CsRbSb2STe3 (space group P1) was studied in r2SCAN meta-GGA, where its mean nearest-neighbour (NN) distance of cesium for a coordination number of 2 equals 3.508 Å.